Bi3Sb [R3m, rhombohedral] by r²SCAN+rVV10 -> Bi 6s PDOS at EF (states/eV/Bi atom) 0.008, Bi 6p PDOS at EF (states/eV/Bi atom) 0.048, Sb 5s PDOS at EF (states/eV/Sb atom) 0.009, Sb 5p PDOS at EF (states/eV/Sb atom) 0.060
Bi2Y3S [P-3m1, trigonal] by r²SCAN+rVV10 -> interband part of Im ε(ω) at a photon energy of 0.5 eV 3.1, interband part of Im ε(ω) at a photon energy of 0.75 eV 21, interband part of Im ε(ω) at a photon energy of 1 eV 16, interband part of Im ε(ω) at a photon energy of 1.25 eV 7.9, interband part of Im ε(ω) at a photon energy of 1.5 eV 6.6, interband part of Im ε(ω) at a photon energy of 2 eV 11